{"formula": "(101) AuAg2S2 surface", "sg": "I4/mmm", "case": "3.6 Å slab", "xc": "SCAN+rVV10", "remark": "doubtful: it includes the strain energy of another functional's geometry", "surface energy [J/m²]": 0.53}
{"formula": "(11-20) Pt2SnBi surface", "sg": "P-6m2", "case": "8.5 Å slab", "xc": "r²SCAN+SOC", "surface energy [J/m²]": 0.83}
{"formula": "(110) FeP4 surface", "sg": "C2221", "case": "8.9 Å slab", "xc": "r²SCAN+rVV10", "surface energy [J/m²]": 1.55}
{"formula": "(010) MgPb3S3Se surface", "sg": "Cm", "case": "6.1 Å slab", "xc": "MACE-MPA-0 (machine-learned potential)", "surface energy [J/m²]": 0.39}
{"formula": "(010) Ag2TeS2Se surface", "sg": "Cmc21", "case": "4.2 Å slab", "xc": "PBEsol", "surface energy [J/m²]": 0.14}
{"formula": "(101) Hf5MoRu4 surface", "sg": "P4/mmm", "case": "12.6 Å slab", "xc": "r2SCAN", "surface energy [J/m²]": 2.91}
{"formula": "FeCoSb4", "sg": "P2/m", "case": "(110) surface, 11.2 Å film", "xc": "PET-OMat-S (machine-learned potential)", "surface energy [J/m²]": 0.75}
{"formula": "(110) V2Ni3 surface", "sg": "Cmcm", "case": "8.3 Å slab", "xc": "MACE-MPA-0 (machine-learned potential)", "surface energy [J/m²]": 2.50}
{"formula": "(001) B1 CrN surface", "case": "6.1 Å slab", "xc": "r2SCAN", "remark": "not the ground state; doubtful", "surface energy [J/m²]": 1.62}
{"formula": "(100) Hf4Se surface", "sg": "I-42d", "case": "4.1 Å slab", "xc": "optB88-vdW", "remark": "doubtful: it includes the strain energy of another functional's geometry", "surface energy [J/m²]": 1.86}
{"formula": "(100) Au3InAl surface", "sg": "P21/m", "case": "10.8 Å slab", "xc": "r²SCAN-L", "remark": "doubtful: it includes the strain energy of another functional's geometry", "surface energy [J/m²]": 0.52}
{"formula": "(11-20) Hf2Ti2C3N surface", "sg": "R-3m", "case": "7.9 Å slab", "xc": "PBEsol", "surface energy [J/m²]": 3.44}
{"formula": "(100) CdZn4SSe4 surface", "sg": "I-4m2", "case": "4.0 Å slab", "xc": "r²SCAN+SOC", "remark": "doubtful: it includes the strain energy of another functional's geometry", "surface energy [J/m²]": 0.34}
{"formula": "Rh2B", "sg": "Pnnm", "case": "(001) surface, 9.4 Å film", "xc": "BLYP", "remark": "doubtful: it includes the strain energy of another functional's geometry", "surface energy [J/m²]": 1.81}
{"formula": "(10-11) hcp Al surface", "sg": "P63/mmc", "case": "10.9 Å slab", "xc": "EAM (force field)", "surface energy [J/m²]": 0.90, "experiment": "Al (Fm-3m): mean surface energy = 0.98 J/m² (crystal-vapor)"}
{"formula": "(10-10) YAuIn surface", "sg": "P-62m", "case": "13.2 Å slab", "xc": "PET-OMAD-S (machine-learned potential)", "surface energy [J/m²]": 1.27}